Calculated properties

We ran r2SCAN+D3(BJ) on Au2GeSe3 [Cmc21, #36] (-0.75% biaxial strain in the (100) plane) and found that its longest Au bond length in the first coordination shell is 2.441 Å and its relative change in the (100) interplanar spacing is 1.338 %.